Calculated properties

Compound, Space group, Method, Width of the energy range where the principal components of Re ε differ in sign [eV], Average imaginary part of the interband relative permittivity (800–2500 nm)
MnRhO4, Cmmm, r²SCAN+U, 0.19, 4.3
Sr3Ni2, Cmmm, r2SCAN, 0.00, 25
PtAuSn4, P4/mmm, r2SCAN, 0.00, 37
Sr2Ir3Ge, R-3m, r2SCAN, 0.00, 51
LaCu2Zn9, I41/amd, r2SCAN, 0.00, 50
Hf8Zr3, R-3m, r2SCAN, 0.00, 25
CaPdGa4, Cmcm, r2SCAN, 0.00, 50
Sr3Ru2Sn7, Cmmm, r2SCAN, 0.00, 35
YZnGa, P63/mmc, r2SCAN, 0.07, 35
VPdPt2, I4/mmm, r2SCAN, 0.00, 57
Zn7Ga12Al, R-3, r2SCAN, 0.00, 110
ThNi2Zn, R-3m, r2SCAN, 0.00, 38